Formula	Symmetry	System	Theory	Mean outward shift of the defect site's first shell of neighbours [Å]	Largest shift of a host atom [Å]
CdZn2Te3	P3m1	neutral cadmium-on-zinc antisite (site 1 of 2), 24-atom cell	r2SCAN	0.130	0.183
WMo3S6Se2	P-6m2	neutral molybdenum-site vacancy (site 2 of 2), 36-atom cell	PBE+D3(BJ)	0.051	0.076
La2LuScO6	Pm	neutral O vacancy (site 1 of 6), 30-atom cell	PBEsol	0.049	0.097
TaMoSSe3	P3m1	neutral molybdenum-site vacancy, 24-atom cell	PBE+D3(BJ)	0.008	0.108